Computed values

* amorphous indium-zinc oxide (1:2 In:Zn), O atom (bonded to 1 In and 3 Zn; 2.95 Å from the defect) at an O vacancy (charge 0; the missing O was bonded to 1 In and 2 Zn; nearest metals Zn at 1.6 Å, Zn at 1.6 Å, In at 1.9 Å, Zn at 3.3 Å and Zn at 3.4 Å): r2SCAN meta-GGA (remark: not checked against measurements; a learned potential made the glass; with the core hole its sign may differ) ΔEB(O 1s, initial state) with respect to the pristine-film O average 0.27 eV, initial-state chemical shift of the O 1s XPS binding energy from the same atom's defect-free value 0.04 eV
* Nb diffusion in bulk Ru: GGA-PBEsol (remark: the same calculation in r2SCAN missed its lab check) Em(Nb_Ru–V_Ru) 2.44 eV
* gas-phase protolysis Ni(acac)2 + HI → Ni(acac)I + Hacac, Hacac: acetylacetone (enol), acac: acetylacetonate: transition-state theory with Eckart tunneling on PBE0-D3(BJ)//ωB97X-D3(BJ) (ωB97X-V for some structures) (remark: the same calculation in ωB97M-V missed its lab check on rates; a ground state's spin is unsure; overstated, as the saddle lies below the reactants) log₁₀ of the second-order rate constant (cm³ molecule⁻¹ s⁻¹) in the infinite-pressure limit at 100 °C -10.4, log₁₀ of the second-order rate constant (cm³ molecule⁻¹ s⁻¹) in the infinite-pressure limit at 200 °C -11.0, log₁₀ of the second-order rate constant (cm³ molecule⁻¹ s⁻¹) in the infinite-pressure limit at 300 °C -11.3, log₁₀ of the second-order rate constant (cm³ molecule⁻¹ s⁻¹) in the infinite-pressure limit at 400 °C -11.6
* complex-formation equilibrium Ce(C6H4O2)(H2O)6⁺ + C6H4O2²⁻ = Ce(C6H4O2)2(H2O)4⁻ + 2 H2O in aqueous medium, ligand, in any protonation state: catecholate: ωB97M-V/SMD//B3LYP-D4 with 12 explicit outer waters (remark: this method missed its lab check; the method's mean absolute error on like measurements is 2.5 log units) binding constant expressed as log10 K at 25 °C 7.9, standard Gibbs energy of reaction (ΔrG°) at 25 °C -44.9 kJ mol⁻¹
* hafnium nitride (Fm-3m), random distribution of W on the Hf sublattice, 12.0 per 100 lattice sites, or 24% of the Hf sites: GGA-PBEsol minimum interatomic distance r_min for W-W pairs 2.69 Å, minimum W–Hf nearest-neighbor distance 2.83 Å, minimum W–N nearest-neighbor distance 2.04 Å, minimum interatomic distance r_min for Hf-Hf pairs 3.00 Å, minimum Hf–N nearest-neighbor distance 2.10 Å, minimum interatomic distance r_min for N-N pairs 2.76 Å
* borophosphosilicate glass with three B and two P to 14 Si (modelled as Si28B6P4O75), reaction Si-O + HCl → Si-Cl + H-O of one molecule with one Si-O bond, at one 1.61 Å bond picked for a low transition state, with the attacked Si bonded to 4 O, and the leaving O to 2 Si at an angle of 140° to the bond: PBE0-D3(BJ) on r2SCAN+rVV10 geometries (remark: the glass is a bond-switching model; the highest of 2 saddles; the attacked bond doesn't fully break) computed zone-centre energy gap of the cell at the reaction's saddle point 6.72 eV
* rock salt AlN with Ti on 2.08% of the cation sites and C on 2.08% of the anion sites, stress-free, one quasi-random Al47TiCN47 cell: r2SCAN+rVV10 volume per cation site 16.54 Å^3
* amorphous indium-zinc oxide (1:5 In:Zn), Zn atom (neighbours O at 1.87, 1.94, 1.95 and 2.41 Å; nearest metal Zn at 2.58 Å; 2.34 Å from the defect) at an O vacancy (charge +2; the missing O was bonded to 1 In and 3 Zn; nearest metals Zn at 2.2 Å, In at 2.3 Å, Zn at 2.3 Å, Zn at 2.5 Å and Zn at 3.3 Å): r2SCAN meta-GGA (remark: such values missed their lab check; a learned potential made the glass) ⁶⁷Zn NQCC (C_Q) 42.0 MHz, electric field gradient asymmetry parameter 0.66
* β-Si3N4(0001) surface terminated with 6.0 NH2 and 6.0 NH per nm², band of the antisymmetric C-H stretch of CH2 bonded to two C (one mode per cell) at the reacting site after the step Ru(chd)(CO)3 → Ru(chd)(CO)2* + CO (chd = 1,3-cyclohexadiene), 1.5 nm² cell: r2SCAN+rVV10 (remark: the product may have lower forms) mean length of the bonds involved in the stretch 1.098 Å, bond-projected interatomic force constant in Cartesian coordinates 28.3 eV/Å²
* amorphous gallium-zinc oxide (2:1 Ga:Zn), O atom (of a hydroxyl; neighbours Ga at 1.88 Å (which has 4 O), Ga at 1.93 Å (5 O); H at 0.973 Å; 0.97 Å from the defect) at interstitial H (charge +1; as a hydroxyl; nearest metals Ga at 2.5 Å, Ga at 2.6 Å, Ga at 2.7 Å, Zn at 2.9 Å and Ga at 2.9 Å), 1 eV broadening, energy scale calibrated to ZnO's measured peak: r2SCAN with a full core hole (remark: such values missed their lab check; a learned potential made the glass; includes a lasting rearrangement of the glass) O K-edge onset energy (σ = 0.25 Mb) 534.69 eV, center of gravity of the O K-edge absorption from 528 to 548 eV 539.82 eV, O K-edge XANES peak energy (peak 1 of 2) 537.7 eV, photon energy of O K-edge absorption peak 2 of 2 545.6 eV
* substitutional Al replacing Hf at the monoclinic HfO2 (100) twin boundary, charge -1, one solute atom per 1.10 nm²: DD-PBE0 (remark: not checked against measurements; no finite-size charge correction) segregation energy at the most stable site, relative to a substitutional site in bulk HfO2 (negative = favorable segregation) -0.07 eV
* atomic F adsorbed on Rh(100): RPBE//rev-vdW-DF2 (remark: the same calculation in rev-vdW-DF2 missed its lab check on binding energies) harmonic Gibbs free energy of adsorption at 10 Pa and 200 °C -2.53 eV, harmonic Gibbs free energy of adsorption at 10 Pa and 300 °C -2.32 eV, harmonic Gibbs free energy of adsorption at 10 Pa and 400 °C -2.12 eV